Calculated properties

| Compound | Space group | Theory | Result |
|---|---|---|---|
| C16H14F3NO3 | #2 | r²SCAN+rVV10 shifted to the HSE06 gap | long-wavelength refractive index 1.69; high-frequency dielectric constant 2.85; refractive index at 589 nm 1.72; Δn(λ → ∞) 0.255; birefringence at 589 nm 0.286; Vd 29 |
| Cs4 Ge1 S4 | #137 | r²SCAN+rVV10 shifted to the HSE06 gap | long-wavelength refractive index 1.92; high-frequency dielectric constant 3.69; refractive index at 589 nm 1.98; Δn(λ → ∞) 0.009; birefringence at 589 nm 0.009; Vd 21 |
| Ba1 Co1 La1 O4 | #19 | r²SCAN+U shifted to the HSE06 gap | long-wavelength refractive index 2.08; high-frequency dielectric constant 4.33; refractive index at 589 nm 2.15; Δn(λ → ∞) 0.019; birefringence at 589 nm 0.030; Vd 18 |
| Ba3 N1 P1 | #26 | r²SCAN+rVV10 shifted to the HSE06 gap | long-wavelength refractive index 2.68; high-frequency dielectric constant 7.18; refractive index at 589 nm 3.15; Δn(λ → ∞) 0.033; birefringence at 589 nm 0.078; photon energy at which the direct absorption coefficient reaches 1 μm⁻¹ 1.81 eV |
| Ba2UPuS6 | P21/c | r²SCAN+rVV10 shifted to the HSE06 gap | long-wavelength refractive index 2.51; high-frequency dielectric constant 6.31; refractive index at 589 nm 2.92; Δn(λ → ∞) 0.074; birefringence at 589 nm 0.281; photon energy at which the direct absorption coefficient reaches 1 μm⁻¹ 1.82 eV |
| B1 Cs3 O12 Se3 | #14 | r²SCAN shifted to the HSE06 gap | long-wavelength refractive index 1.62; high-frequency dielectric constant 2.64; refractive index at 589 nm 1.64; Δn(λ → ∞) 0.015; birefringence at 589 nm 0.015; Vd 55 |
| At1 Gd1 O1 | #129 | r²SCAN+rVV10 shifted to the HSE06 gap | long-wavelength refractive index 2.25; high-frequency dielectric constant 5.06; refractive index at 589 nm 2.33; Δn(λ → ∞) 0.130; birefringence at 589 nm 0.151; Vd 21 |
| Ag1 Ba1 Sb1 | #194 | r²SCAN+rVV10 shifted to the HSE06 gap | long-wavelength refractive index 3.43; high-frequency dielectric constant 11.7; refractive index at 589 nm 5.31; Δn(λ → ∞) 0.621; birefringence at 589 nm 1.794; photon energy at which the direct absorption coefficient reaches 1 μm⁻¹ 1.14 eV |
| Cu1 O7 P2 Zn1 | #2 | r²SCAN shifted to the HSE06 gap | long-wavelength refractive index 1.69; high-frequency dielectric constant 2.84; refractive index at 589 nm 1.71; Δn(λ → ∞) 0.093; birefringence at 589 nm 0.106; Vd 48 |
| Rb2CdThO4 | P2/m | r²SCAN shifted to the HSE06 gap | long-wavelength refractive index 1.89; high-frequency dielectric constant 3.56; refractive index at 589 nm 1.93; Δn(λ → ∞) 0.082; birefringence at 589 nm 0.090; Vd 33 |
| Ho1 I6 Na3 | #5 | r²SCAN+rVV10 shifted to the HSE06 gap | long-wavelength refractive index 1.93; high-frequency dielectric constant 3.71; refractive index at 589 nm 1.99; Δn(λ → ∞) 0.006; birefringence at 589 nm 0.007; Vd 21 |
| Ag1 Cl6 Sc1 Tl2 | #87 | r²SCAN+rVV10 shifted to the HSE06 gap | long-wavelength refractive index 1.96; high-frequency dielectric constant 3.85; refractive index at 589 nm 2.01; Δn(λ → ∞) 0.017; birefringence at 589 nm 0.017; Vd 28 |